First-principles data

WS2, free-standing 2D crystal, +0.5% equibiaxial in-plane strain
functional: PET-OMat-S (machine-learned potential)
remark: without LO-TO splitting
top zone-centre optical mode: 423 cm⁻¹

Sr2AgSb (Fm-3m)
functional: WC
remark: without LO-TO splitting
top zone-centre optical mode: 119 cm⁻¹

TaW2Al (Fm-3m, #225)
functional: PET-OMat-S (machine-learned potential)
remark: without LO-TO splitting
top zone-centre optical mode: 298 cm⁻¹

BeHg5Te6 (P3m1, #156)
functional: GGA-PBEsol
remark: without LO-TO splitting
top zone-centre optical mode: 448 cm⁻¹

C6H12N2S4 (P-1, #2)
functional: rVV10
remark: without LO-TO splitting
top zone-centre optical mode: 3122 cm⁻¹

YRh2B2C (I4/mmm, #139), P = 10 GPa
functional: GGA-PBEsol
remark: without LO-TO splitting
top zone-centre optical mode: 1357 cm⁻¹

Ni2AgCu5 (C2/m, #12)
functional: EAM (force field)
remark: without LO-TO splitting
top zone-centre optical mode: 271 cm⁻¹

Ca2InSbO6 (R3, #146)
functional: SevenNet-0+D3(BJ) (machine-learned potential)
remark: without LO-TO splitting
top zone-centre optical mode: 697 cm⁻¹

K2YAsO4 (P2/m, #10)
functional: MACE-MPA-0 (machine-learned potential)
remark: without LO-TO splitting
top zone-centre optical mode: 477 cm⁻¹

W2MoSi5C8 (R3m, #160)
functional: PET-OMAD-S (machine-learned potential)
remark: without LO-TO splitting
top zone-centre optical mode: 829 cm⁻¹

Pd3Ag2Cu2 (C2/m, #12)
functional: PET-OMat-S (machine-learned potential)
remark: without LO-TO splitting
top zone-centre optical mode: 198 cm⁻¹

Ag8Co (I4/mmm)
functional: EAM (force field)
remark: not the ground state; without LO-TO splitting
top zone-centre optical mode: 168 cm⁻¹

AuGaCl4 (I-4, #82)
functional: r²SCAN
remark: without LO-TO splitting
top zone-centre optical mode: 359 cm⁻¹

BaNiPb3 (I4mm, #107)
functional: SevenNet-l3i5 (machine-learned potential)
remark: without LO-TO splitting
top zone-centre optical mode: 170 cm⁻¹

Mg2BiSbO6 (R-3, #148)
functional: MACE-MPA-0 (machine-learned potential)
remark: without LO-TO splitting
top zone-centre optical mode: 690 cm⁻¹

C3H6NSb (C2/c, #15), P = 2 GPa
functional: r²SCAN+D3(BJ)
remark: without LO-TO splitting
top zone-centre optical mode: 3202 cm⁻¹

Ba2PdHg3Ga4 (P-4m2, #115)
functional: GGA-PBEsol
remark: without LO-TO splitting
top zone-centre optical mode: 187 cm⁻¹

Ti3Re8Al (P3m1, #156)
functional: MACE-MPA-0 (machine-learned potential)
remark: without LO-TO splitting
top zone-centre optical mode: 237 cm⁻¹

CrRh (Pmma, #51)
functional: PET-OMat-S (machine-learned potential)
remark: without LO-TO splitting
top zone-centre optical mode: 252 cm⁻¹

MnFe6 (C2/m)
functional: r²SCAN
remark: not the ground state; doubtful: it relaxed to a cell whose proportions differ from the given one's by over 8%; without LO-TO splitting
top zone-centre optical mode: 287 cm⁻¹

NaCoRhF6 (P312)
functional: PET-OMat-S (machine-learned potential)
remark: without LO-TO splitting
top zone-centre optical mode: 495 cm⁻¹

SrPtBr6 (R-3, #148)
functional: PET-OMat-S (machine-learned potential)
remark: without LO-TO splitting
top zone-centre optical mode: 211 cm⁻¹

CI3F3Ge (C2/m, #12)
functional: rVV10
remark: without LO-TO splitting
top zone-centre optical mode: 1039 cm⁻¹

Ag2HgSiSe3Te (Cm, #8)
functional: PET-OMat-S (machine-learned potential)
remark: without LO-TO splitting
top zone-centre optical mode: 373 cm⁻¹

In3SnBi (P21/m, #11)
functional: MACE-MPA-0 (machine-learned potential)
remark: doubtful: it relaxed to a cell whose proportions differ from the given one's by over 8%; without LO-TO splitting
top zone-centre optical mode: 105 cm⁻¹

Ba3SrMn2O6 (C2, #5)
functional: MACE-MPA-0 (machine-learned potential)
remark: without LO-TO splitting
top zone-centre optical mode: 452 cm⁻¹

RhPt3 (Pm-3m, #221), biaxially strained by -1.2% in the (001) plane
functional: r²SCAN
remark: without LO-TO splitting
top zone-centre optical mode: 210 cm⁻¹

MnPt2Ni3 (Pmmm, #47)
functional: PET-OMat-S (machine-learned potential)
remark: without LO-TO splitting
top zone-centre optical mode: 243 cm⁻¹

ZnYGaSe2Te2 (C2)
functional: PET-OMat-S (machine-learned potential)
remark: without LO-TO splitting
top zone-centre optical mode: 240 cm⁻¹

GaB3N2As2 (Pmm2, #25)
functional: PET-MAD-S 1.6+D3(BJ) (machine-learned potential)
remark: without LO-TO splitting
top zone-centre optical mode: 1131 cm⁻¹

Ti4MoRh3 (P4/mmm, #123)
functional: PET-OMat-S (machine-learned potential)
remark: without LO-TO splitting
top zone-centre optical mode: 298 cm⁻¹

V4Mn3 (R-3m, #166)
functional: MACE-MPA-0 (machine-learned potential)
remark: without LO-TO splitting
top zone-centre optical mode: 266 cm⁻¹